Relaxed structures from a DFT study of Cr on Al's site at the threading edge (a-type) dislocation in AlN (P63mc)

They can include metastable forms and reference structures, such as a clean host or a free molecule. Learned potentials proposed many of the starting structures, and made any amorphous part.

The defect in the perfect supercell (Al335CrN336, net moment 3 μB), relaxed in r2SCAN:
672
Lattice="17.088 -18.8346 0 20.1949 18.8346 0 0 0 9.9566" pbc="T T T"
N 17.079 -17.036 1.891
N 15.535 -14.344 1.887
N 18.65 -14.339 1.89
N 21.753 -14.346 1.883
N 10.875 -11.659 1.884
N 13.981 -11.656 1.885
N 17.09 -11.655 1.883
N 20.201 -11.652 1.885
N 23.306 -11.656 1.884
N 9.321 -8.969 1.884
N 12.427 -8.967 1.884
N 15.535 -8.966 1.884
N 18.643 -8.965 1.884
N 21.752 -8.964 1.884
N 24.858 -8.967 1.884
N 7.767 -6.278 1.884
N 10.873 -6.277 1.884
N 13.981 -6.277 1.884
N 17.088 -6.276 1.884
N 20.196 -6.276 1.884
N 23.304 -6.276 1.884
N 26.41 -6.278 1.884
N 29.515 -6.28 1.884
N 6.213 -3.587 1.883
N 9.32 -3.587 1.883
N 12.427 -3.587 1.884
N 15.534 -3.587 1.884
N 18.641 -3.586 1.884
N 21.749 -3.586 1.884
N 24.856 -3.587 1.884
N 27.962 -3.588 1.884
N 31.067 -3.591 1.884
N 1.55 -0.898 1.885
N 4.659 -0.896 1.882
N 7.766 -0.896 1.883
N 10.873 -0.897 1.883
N 13.981 -0.897 1.884
N 17.088 -0.897 1.884
N 20.195 -0.896 1.884
N 23.302 -0.896 1.884
N 26.408 -0.897 1.884
N 29.514 -0.898 1.884
N 32.619 -0.901 1.883
N 35.723 -0.91 1.89
N 3.108 1.798 1.886
N 6.215 1.796 1.883
N 9.321 1.794 1.883
N 12.428 1.793 1.884
N 15.535 1.793 1.884
N 18.642 1.793 1.884
N 21.748 1.794 1.884
N 24.855 1.794 1.884
N 27.96 1.794 1.884
N 31.065 1.793 1.885
N 34.169 1.791 1.887
N 7.77 4.486 1.883
N 10.876 4.484 1.884
N 13.982 4.483 1.884
N 17.088 4.483 1.884
N 20.195 4.483 1.884
N 23.302 4.484 1.884
N 26.409 4.484 1.884
N 29.516 4.484 1.884
N 32.624 4.484 1.884
N 9.323 7.176 1.884
N 12.429 7.174 1.884
N 15.535 7.173 1.884
N 18.642 7.173 1.884
N 21.749 7.173 1.884
N 24.856 7.174 1.884
N 27.963 7.175 1.884
N 10.875 9.865 1.884
N 13.981 9.862 1.884
N 17.088 9.862 1.884
N 20.196 9.863 1.884
N 23.302 9.864 1.884
N 26.409 9.865 1.884
N 15.533 12.55 1.884
N 18.641 12.551 1.884
N 21.748 12.553 1.883
N 24.855 12.555 1.883
N 17.085 15.237 1.885
N 20.194 15.242 1.883
N 23.301 15.246 1.883
Al 13.982 -15.248 2.473
Al 17.093 -15.238 2.468
Al 20.2 -15.242 2.473
Al 12.428 -12.556 2.473
Al 21.753 -12.552 2.473
Al 15.536 -12.55 2.474
Al 18.646 -12.546 2.474
Al 10.874 -9.865 2.473
Al 13.981 -9.862 2.474
Al 17.089 -9.861 2.473
Al 20.198 -9.859 2.474
Al 23.304 -9.863 2.473
Al 26.41 -9.866 2.473
Al 9.32 -7.175 2.473
Al 12.427 -7.173 2.473
Al 15.535 -7.173 2.473
Al 18.642 -7.172 2.473
Al 21.75 -7.171 2.473
Al 24.856 -7.174 2.473
Al 27.962 -7.176 2.473
Al 4.66 -4.485 2.473
Al 7.766 -4.484 2.473
Al 10.873 -4.484 2.473
Al 13.98 -4.483 2.473
Al 17.088 -4.483 2.473
Al 20.195 -4.482 2.473
Al 23.302 -4.483 2.473
Al 26.408 -4.484 2.473
Al 29.514 -4.487 2.473
Al 3.106 -1.794 2.471
Al 6.212 -1.793 2.472
Al 9.32 -1.793 2.473
Al 12.427 -1.793 2.473
Al 15.534 -1.793 2.473
Al 18.641 -1.793 2.473
Al 21.748 -1.793 2.473
Al 24.855 -1.793 2.473
Al 27.961 -1.795 2.473
Al 31.066 -1.797 2.473
Al 34.168 -1.804 2.475
Al 1.551 0.899 2.464
Al 4.661 0.898 2.471
Al 7.768 0.897 2.473
Al 10.874 0.897 2.473
Al 13.981 0.897 2.473
Al 17.088 0.897 2.473
Al 20.195 0.897 2.473
Al 23.301 0.897 2.473
Al 26.407 0.897 2.473
Al 29.512 0.895 2.474
Al 32.616 0.892 2.474
Al 35.722 0.888 2.468
Al 6.217 3.589 2.473
Al 9.322 3.588 2.473
Al 12.428 3.587 2.473
Al 15.535 3.587 2.473
Al 18.642 3.587 2.473
Al 21.749 3.587 2.473
Al 24.856 3.587 2.473
Al 27.962 3.587 2.473
Al 31.069 3.587 2.474
Al 7.77 6.279 2.473
Al 10.875 6.277 2.473
Al 13.982 6.277 2.473
Al 17.089 6.276 2.473
Al 20.196 6.277 2.473
Al 23.303 6.277 2.473
Al 26.41 6.278 2.473
Al 29.516 6.278 2.473
Al 12.428 8.967 2.473
Al 15.535 8.966 2.473
Al 18.642 8.966 2.473
Al 21.749 8.967 2.473
Al 24.856 8.968 2.473
Al 27.963 8.969 2.473
Al 13.98 11.655 2.473
Al 17.087 11.655 2.473
Al 20.195 11.656 2.473
Al 23.302 11.658 2.473
Al 26.409 11.659 2.473
Al 15.531 14.343 2.474
Al 18.64 14.345 2.473
Al 21.748 14.347 2.472
Al 20.193 17.035 2.473
N 13.982 -15.247 4.373
N 17.09 -15.247 4.377
N 20.2 -15.244 4.371
N 12.429 -12.557 4.374
N 15.536 -12.553 4.373
N 21.751 -12.553 4.373
N 18.644 -12.549 4.373
N 10.875 -9.866 4.373
N 13.981 -9.863 4.373
N 17.089 -9.862 4.373
N 20.197 -9.861 4.373
N 23.304 -9.863 4.373
N 26.409 -9.866 4.373
N 9.321 -7.175 4.373
N 12.427 -7.174 4.373
N 15.535 -7.173 4.373
N 18.642 -7.172 4.373
N 21.749 -7.172 4.373
N 24.856 -7.174 4.373
N 27.962 -7.176 4.373
N 4.66 -4.485 4.372
N 7.767 -4.484 4.373
N 10.873 -4.484 4.373
N 13.981 -4.483 4.373
N 17.088 -4.483 4.373
N 20.195 -4.482 4.373
N 23.302 -4.483 4.373
N 26.408 -4.484 4.373
N 29.514 -4.487 4.373
N 3.107 -1.794 4.371
N 6.213 -1.793 4.372
N 9.32 -1.793 4.373
N 12.427 -1.793 4.373
N 15.534 -1.793 4.373
N 18.641 -1.793 4.373
N 21.748 -1.793 4.373
N 24.855 -1.793 4.373
N 27.961 -1.795 4.373
N 31.067 -1.797 4.373
N 34.171 -1.8 4.373
N 1.548 0.9 4.375
N 4.661 0.897 4.371
N 7.768 0.897 4.372
N 10.874 0.897 4.373
N 13.981 0.897 4.373
N 17.088 0.897 4.373
N 20.195 0.897 4.373
N 23.302 0.897 4.373
N 26.408 0.897 4.373
N 29.514 0.895 4.373
N 32.619 0.893 4.373
N 35.729 0.895 4.376
N 6.216 3.589 4.372
N 9.322 3.587 4.373
N 12.428 3.587 4.373
N 15.535 3.587 4.373
N 18.642 3.587 4.373
N 21.749 3.587 4.373
N 24.856 3.587 4.373
N 27.963 3.587 4.373
N 31.07 3.587 4.374
N 7.769 6.279 4.373
N 10.875 6.277 4.373
N 13.982 6.277 4.373
N 17.089 6.277 4.373
N 20.196 6.277 4.373
N 23.303 6.277 4.373
N 26.41 6.278 4.373
N 29.517 6.278 4.373
N 12.428 8.967 4.373
N 15.535 8.966 4.373
N 18.642 8.967 4.373
N 21.749 8.967 4.373
N 24.856 8.968 4.373
N 27.963 8.969 4.373
N 13.98 11.656 4.373
N 17.087 11.656 4.373
N 20.195 11.657 4.373
N 23.302 11.658 4.373
N 26.409 11.659 4.373
N 15.532 14.345 4.373
N 18.641 14.346 4.373
N 21.748 14.348 4.372
N 20.194 17.036 4.371
Al 17.084 -17.039 4.972
Al 15.534 -14.347 4.96
Al 18.647 -14.344 4.956
Al 21.752 -14.347 4.962
Al 10.875 -11.659 4.963
Al 13.981 -11.657 4.962
Al 17.09 -11.655 4.963
Al 20.199 -11.654 4.962
Al 23.305 -11.657 4.962
Al 9.321 -8.969 4.962
Al 12.427 -8.967 4.962
Al 15.535 -8.966 4.962
Al 18.643 -8.965 4.962
Al 21.751 -8.965 4.962
Al 24.857 -8.967 4.962
Al 7.767 -6.278 4.962
Al 10.874 -6.277 4.962
Al 13.981 -6.277 4.962
Al 17.088 -6.276 4.962
Al 20.196 -6.276 4.962
Al 23.303 -6.276 4.962
Al 26.409 -6.278 4.962
Al 29.515 -6.28 4.962
Al 6.213 -3.587 4.962
Al 9.32 -3.587 4.962
Al 12.427 -3.587 4.962
Al 15.534 -3.587 4.962
Al 18.641 -3.586 4.962
Al 21.749 -3.586 4.962
Al 24.855 -3.587 4.962
Al 27.961 -3.588 4.962
Al 31.067 -3.591 4.962
Al 1.551 -0.899 4.957
Al 4.659 -0.896 4.962
Al 7.766 -0.896 4.962
Al 10.873 -0.897 4.962
Al 13.981 -0.897 4.962
Al 17.088 -0.897 4.962
Al 20.195 -0.896 4.962
Al 23.302 -0.896 4.962
Al 26.408 -0.897 4.962
Al 29.514 -0.899 4.963
Al 32.62 -0.901 4.964
Al 35.727 -0.906 4.956
Al 3.109 1.797 4.956
Al 6.214 1.795 4.961
Al 9.321 1.794 4.962
Al 12.428 1.793 4.962
Al 15.535 1.793 4.962
Al 18.642 1.793 4.962
Al 21.748 1.794 4.962
Al 24.855 1.794 4.962
Al 27.961 1.793 4.962
Al 31.067 1.793 4.962
Al 34.172 1.793 4.959
Al 7.769 4.485 4.962
Al 10.875 4.484 4.962
Al 13.982 4.483 4.962
Al 17.088 4.483 4.962
Al 20.195 4.484 4.962
Al 23.302 4.484 4.962
Al 26.409 4.484 4.962
Al 29.516 4.484 4.963
Al 32.623 4.484 4.963
Al 9.322 7.175 4.962
Al 12.428 7.174 4.962
Al 15.535 7.173 4.962
Al 18.642 7.173 4.962
Al 21.749 7.174 4.962
Al 24.856 7.174 4.962
Al 27.963 7.175 4.962
Al 10.875 9.865 4.962
Al 13.981 9.863 4.962
Al 17.088 9.862 4.962
Al 20.195 9.863 4.962
Al 23.302 9.864 4.962
Al 26.409 9.865 4.962
Al 15.533 12.552 4.962
Al 18.641 12.552 4.962
Al 21.749 12.554 4.962
Al 24.855 12.556 4.962
Al 17.086 15.241 4.962
Al 20.194 15.242 4.962
Al 23.301 15.246 4.961
N 17.08 -17.038 6.9
N 15.533 -14.344 6.86
N 18.653 -14.34 6.852
N 21.754 -14.346 6.861
N 10.875 -11.66 6.863
N 13.98 -11.656 6.862
N 17.091 -11.656 6.864
N 20.201 -11.653 6.861
N 23.306 -11.656 6.862
N 9.321 -8.969 6.862
N 12.427 -8.967 6.862
N 15.535 -8.967 6.862
N 18.643 -8.965 6.862
N 21.752 -8.965 6.862
N 24.858 -8.967 6.862
N 7.767 -6.278 6.862
N 10.873 -6.277 6.862
N 13.981 -6.277 6.862
N 17.088 -6.276 6.862
N 20.196 -6.276 6.862
N 23.303 -6.276 6.862
N 26.41 -6.278 6.862
N 29.516 -6.28 6.862
N 6.213 -3.587 6.862
N 9.32 -3.587 6.862
N 12.427 -3.587 6.862
N 15.534 -3.587 6.862
N 18.641 -3.586 6.862
N 21.749 -3.586 6.862
N 24.856 -3.587 6.862
N 27.962 -3.588 6.862
N 31.068 -3.591 6.862
N 1.551 -0.901 6.856
N 4.658 -0.895 6.862
N 7.766 -0.896 6.862
N 10.873 -0.897 6.862
N 13.981 -0.897 6.862
N 17.088 -0.897 6.862
N 20.195 -0.896 6.862
N 23.302 -0.896 6.862
N 26.408 -0.897 6.862
N 29.514 -0.898 6.862
N 32.621 -0.901 6.864
N 35.726 -0.912 6.852
N 3.111 1.799 6.855
N 6.215 1.795 6.861
N 9.322 1.794 6.861
N 12.428 1.793 6.862
N 15.535 1.793 6.862
N 18.642 1.793 6.862
N 21.748 1.794 6.862
N 24.855 1.794 6.862
N 27.96 1.794 6.862
N 31.065 1.793 6.861
N 34.168 1.793 6.859
N 7.77 4.486 6.861
N 10.876 4.484 6.862
N 13.982 4.483 6.862
N 17.089 4.483 6.862
N 20.195 4.483 6.862
N 23.302 4.484 6.862
N 26.409 4.484 6.862
N 29.516 4.484 6.863
N 32.624 4.484 6.864
N 9.323 7.176 6.862
N 12.429 7.174 6.862
N 15.535 7.173 6.862
N 18.642 7.173 6.862
N 21.749 7.173 6.862
N 24.856 7.174 6.862
N 27.963 7.175 6.862
N 10.875 9.865 6.862
N 13.981 9.862 6.862
N 17.088 9.862 6.862
N 20.196 9.863 6.862
N 23.303 9.864 6.862
N 26.409 9.865 6.862
N 15.533 12.55 6.862
N 18.641 12.551 6.862
N 21.749 12.553 6.861
N 24.855 12.555 6.862
N 17.085 15.238 6.86
N 20.194 15.241 6.861
N 23.301 15.245 6.861
Al 17.097 -15.219 7.444
Al 20.2 -15.242 7.449
Al 1.566 0.891 7.44
Al 35.706 0.874 7.444
Al 20.193 17.035 7.449
Al 13.984 -15.249 7.452
Al 12.429 -12.556 7.452
Al 21.753 -12.552 7.451
Al 15.535 -12.55 7.452
Al 18.649 -12.548 7.453
Al 10.875 -9.865 7.451
Al 13.981 -9.862 7.451
Al 17.09 -9.861 7.452
Al 20.199 -9.86 7.451
Al 23.304 -9.863 7.451
Al 26.41 -9.866 7.451
Al 9.32 -7.175 7.451
Al 12.427 -7.173 7.451
Al 15.535 -7.173 7.451
Al 18.642 -7.172 7.452
Al 21.75 -7.171 7.451
Al 24.856 -7.174 7.451
Al 27.962 -7.176 7.451
Al 4.66 -4.485 7.451
Al 7.766 -4.484 7.451
Al 10.873 -4.484 7.451
Al 13.981 -4.483 7.451
Al 17.088 -4.483 7.451
Al 20.195 -4.482 7.451
Al 23.302 -4.483 7.451
Al 26.408 -4.484 7.451
Al 29.514 -4.487 7.452
Al 3.106 -1.796 7.451
Al 6.212 -1.793 7.451
Al 9.32 -1.793 7.451
Al 12.427 -1.793 7.451
Al 15.534 -1.793 7.451
Al 18.641 -1.793 7.451
Al 21.748 -1.793 7.451
Al 24.855 -1.793 7.451
Al 27.961 -1.795 7.452
Al 31.066 -1.798 7.452
Al 34.171 -1.805 7.453
Al 4.662 0.9 7.451
Al 7.768 0.897 7.451
Al 10.874 0.897 7.451
Al 13.981 0.897 7.451
Al 17.088 0.897 7.451
Al 20.195 0.897 7.451
Al 23.301 0.897 7.451
Al 26.407 0.897 7.451
Al 29.512 0.896 7.451
Al 32.615 0.893 7.452
Al 6.217 3.589 7.45
Al 9.322 3.588 7.451
Al 12.428 3.587 7.451
Al 15.535 3.587 7.451
Al 18.642 3.587 7.451
Al 21.749 3.587 7.451
Al 24.856 3.587 7.451
Al 27.962 3.587 7.452
Al 31.069 3.586 7.452
Al 7.77 6.28 7.451
Al 10.875 6.277 7.451
Al 13.982 6.277 7.451
Al 17.089 6.276 7.451
Al 20.196 6.277 7.451
Al 23.303 6.277 7.451
Al 26.41 6.278 7.451
Al 29.516 6.278 7.452
Al 12.428 8.967 7.451
Al 15.535 8.966 7.451
Al 18.642 8.966 7.451
Al 21.749 8.967 7.451
Al 24.856 8.968 7.451
Al 27.963 8.969 7.451
Al 13.98 11.655 7.451
Al 17.087 11.655 7.451
Al 20.195 11.656 7.451
Al 23.302 11.658 7.451
Al 26.409 11.659 7.451
Al 15.531 14.343 7.451
Al 18.64 14.344 7.451
Al 21.748 14.347 7.45
N 20.205 -15.237 9.349
N 17.118 -15.14 9.337
N 35.638 0.815 9.335
N 1.607 0.872 9.334
N 20.19 17.03 9.35
N 13.99 -15.253 9.355
N 12.429 -12.557 9.352
N 15.531 -12.539 9.351
N 18.659 -12.529 9.352
N 21.755 -12.55 9.351
N 10.875 -9.865 9.351
N 13.98 -9.86 9.351
N 17.09 -9.858 9.351
N 20.201 -9.853 9.351
N 23.305 -9.862 9.351
N 26.41 -9.865 9.351
N 9.32 -7.175 9.351
N 12.427 -7.173 9.351
N 15.534 -7.172 9.351
N 18.642 -7.17 9.351
N 21.751 -7.169 9.351
N 24.856 -7.173 9.351
N 27.961 -7.176 9.351
N 4.661 -4.487 9.351
N 7.767 -4.484 9.351
N 10.873 -4.483 9.351
N 13.98 -4.483 9.351
N 17.088 -4.482 9.351
N 20.195 -4.482 9.351
N 23.302 -4.482 9.351
N 26.408 -4.484 9.351
N 29.512 -4.488 9.351
N 3.107 -1.8 9.351
N 6.212 -1.793 9.351
N 9.32 -1.793 9.351
N 12.427 -1.793 9.351
N 15.534 -1.793 9.351
N 18.641 -1.793 9.351
N 21.748 -1.793 9.351
N 24.854 -1.793 9.351
N 27.959 -1.795 9.351
N 31.062 -1.8 9.351
N 34.159 -1.825 9.352
N 4.667 0.901 9.351
N 7.77 0.897 9.35
N 10.875 0.897 9.351
N 13.981 0.897 9.351
N 17.088 0.897 9.351
N 20.195 0.897 9.351
N 23.301 0.897 9.351
N 26.406 0.897 9.351
N 29.508 0.895 9.351
N 32.601 0.891 9.351
N 6.22 3.59 9.35
N 9.323 3.588 9.351
N 12.429 3.587 9.351
N 15.535 3.587 9.351
N 18.642 3.587 9.351
N 21.749 3.587 9.351
N 24.856 3.587 9.351
N 27.962 3.587 9.352
N 31.07 3.587 9.352
N 7.771 6.28 9.351
N 10.875 6.277 9.351
N 13.982 6.276 9.351
N 17.089 6.276 9.351
N 20.196 6.277 9.351
N 23.303 6.277 9.351
N 26.41 6.278 9.351
N 29.516 6.278 9.351
N 12.427 8.966 9.351
N 15.534 8.966 9.351
N 18.642 8.966 9.351
N 21.749 8.967 9.351
N 24.856 8.968 9.351
N 27.963 8.968 9.351
N 13.978 11.654 9.351
N 17.087 11.654 9.351
N 20.196 11.655 9.351
N 23.303 11.657 9.351
N 26.409 11.659 9.351
N 15.527 14.337 9.351
N 18.639 14.341 9.351
N 21.749 14.345 9.35
Cr 17.06 -17.031 9.868
Al 15.533 -14.326 9.946
Al 18.668 -14.319 9.949
Al 21.758 -14.343 9.939
Al 10.875 -11.66 9.941
Al 13.978 -11.651 9.942
Al 17.094 -11.652 9.939
Al 23.308 -11.655 9.94
Al 20.207 -11.643 9.942
Al 9.321 -8.969 9.94
Al 12.426 -8.966 9.941
Al 15.535 -8.965 9.94
Al 18.644 -8.963 9.94
Al 21.753 -8.961 9.941
Al 24.858 -8.967 9.94
Al 7.767 -6.278 9.94
Al 10.873 -6.277 9.94
Al 13.98 -6.276 9.94
Al 17.088 -6.275 9.94
Al 20.196 -6.275 9.94
Al 23.304 -6.275 9.941
Al 26.409 -6.278 9.94
Al 29.515 -6.281 9.94
Al 6.213 -3.587 9.94
Al 9.32 -3.587 9.94
Al 12.427 -3.587 9.94
Al 15.534 -3.586 9.94
Al 18.641 -3.586 9.94
Al 21.749 -3.586 9.94
Al 24.855 -3.586 9.941
Al 27.961 -3.589 9.941
Al 31.066 -3.593 9.94
Al 1.549 -0.908 9.943
Al 4.658 -0.895 9.938
Al 7.766 -0.896 9.94
Al 10.874 -0.897 9.94
Al 13.981 -0.897 9.94
Al 17.088 -0.897 9.94
Al 20.195 -0.896 9.94
Al 23.301 -0.896 9.941
Al 26.407 -0.897 9.941
Al 29.512 -0.899 9.941
Al 32.617 -0.906 9.939
Al 35.711 -0.936 9.949
Al 3.117 1.806 9.944
Al 6.219 1.796 9.94
Al 9.322 1.794 9.94
Al 12.428 1.793 9.94
Al 15.535 1.793 9.94
Al 18.642 1.793 9.94
Al 21.748 1.794 9.94
Al 24.854 1.794 9.941
Al 27.958 1.794 9.941
Al 31.058 1.793 9.942
Al 34.148 1.782 9.946
Al 7.771 4.486 9.94
Al 10.876 4.484 9.94
Al 13.982 4.483 9.94
Al 17.089 4.483 9.94
Al 20.195 4.483 9.94
Al 23.302 4.484 9.94
Al 26.409 4.484 9.941
Al 29.516 4.485 9.941
Al 32.625 4.483 9.94
Al 9.323 7.176 9.94
Al 12.429 7.173 9.94
Al 15.535 7.173 9.94
Al 18.642 7.173 9.94
Al 21.749 7.173 9.94
Al 24.856 7.174 9.94
Al 27.963 7.175 9.941
Al 10.875 9.865 9.94
Al 13.98 9.861 9.941
Al 17.088 9.861 9.94
Al 20.196 9.862 9.94
Al 23.303 9.864 9.94
Al 26.409 9.865 9.94
Al 15.531 12.547 9.941
Al 18.641 12.549 9.94
Al 21.749 12.552 9.94
Al 24.856 12.555 9.94
Al 17.08 15.227 9.942
Al 20.194 15.237 9.939
Al 23.302 15.243 9.94
